First-principles data

Within r2SCAN, NbO5V [Cm] is found to have a magnetization M of 0.0 μB/atom.
Within r2SCAN, Li2Zn3P2H2 [P3m1] is found to have a magnetization M of 0.0 μB/atom.
Within r2SCAN+U, HfMnO3 [R3c] is found to have a magnetization M of 0.0 μB/atom.
Within r2SCAN+U+rVV10, MnRuO3(SO4) [Cmc21] (remark: the magnetic order is undecided) is found to have a magnetization M of 0.3 μB/atom.
Within r2SCAN, Sr2MnOS3 [P1] is found to have a magnetization M of 0.0 μB/atom.
AlB3Ni2 [P63/mmc] was studied in r2SCAN, where its magnetization M equals 0.0 μB/atom.
Within r2SCAN+U, B2GeNi5O10 [Pnma] is found to have a magnetization M of 0.0 μB/atom.
alpha-copper pyroarsenate was studied in r2SCAN+U, where its magnetization M equals 0.0 μB/atom.